Simulation summary

We ran revTPSS on Fe2MnPt (space group Pmm2) (+3% uniaxial strain along [010]) and found that its calculated electronic band gap is 0.0 eV.

We ran PET-OMat-S (machine-learned potential) on cubic double perovskite Br6Cs2InSb (-1% biaxial strain in the (111) plane) and found that its energy difference ΔE with respect to the unstrained lattice is 0.163 meV/atom and its mean in-plane normal stress in the tension-positive convention is -0.056 GPa.